First-principles data

| Crystal | Symmetry | Case | Functional | Jd (clean limit) [MA/cm²] |
|---|---|---|---|---|
| Hf1 N4 Zr5 | C2/m, monoclinic | - | derived from Eliashberg theory (on r2SCAN's linear response, with PBEsol's spin-orbit correction) | 19.4 |
| B3 Hf2 | Cmcm, orthorhombic | - | derived from Eliashberg theory (on r2SCAN's linear response, with PBEsol's spin-orbit correction) | 0.00 |
| Ni4 W1 | I4/m, tetragonal | - | derived from Eliashberg theory (on r2SCAN's linear response, with PBEsol's spin-orbit correction) | 0.00 |
| Hf2 N1 Zr1 | C2221, orthorhombic | spin-orbit: if heavy | derived from Eliashberg theory (on r2SCAN's linear response, with PBEsol's spin-orbit correction) | 0.00 |
| ZrSi2-type HfSi2 | - | - | derived from Eliashberg theory (on r2SCAN's linear response, with PBEsol's spin-orbit correction) | 0.00 |